DFT results

diffusion Monte Carlo on cohesion (with LDA's fixed nodes) gives AsP (R3m) a DMC cohesive energy of 3.02 eV atom⁻¹.